Computed values

formula & space group & system & method & result \\
\hline
Au$_{3}$CsS$_{2}$ & P$\bar{3}$m1, #164 & - & r2SCAN50 & calculated direct band gap 5.869 eV \\
GaB4As3PSb & P1 & - & r2SCAN & calculated direct band gap 1.949 eV \\
Cu$_{2}$SeSiTe$_{2}$ & Cmc2$_{1}$, #36 & - & LDA & calculated direct band gap 0.405 eV \\
Ga2Se2Te & I41md & -1.5% biaxial strain in the (110) plane & HSE06 & calculated direct band gap 2.602 eV; strain energy 1.795 meV/atom; average in-plane stress (σ$_{xx}$ + σ$_{yy}$)/2 (tensile > 0) -0.662 GPa \\
aluminum orthoarsenate (AlAsO$_{4}$) & Cmcm, #63 & in the AlPO$_{4}$ lattice & r2SCAN & calculated direct band gap 4.265 eV \\
Cd$_{5}$MgSe$_{2}$Te$_{4}$ & P3m1, #156 & - & r2SCAN+D4 & calculated direct band gap 0.931 eV \\
NbRhSi & F$\bar{4}$3m, #216 & - & HSE06 & calculated direct band gap 1.543 eV \\
C$_{3}$N$_{6}$Y$_{2}$ & C2/m, #12 & ε$_{biax}$ = -1.5% in the (001) plane & HSE06 & calculated direct band gap 3.761 eV; strain energy 3.118 meV/atom; average in-plane stress (σ$_{xx}$ + σ$_{yy}$)/2 (tensile > 0) -2.681 GPa \\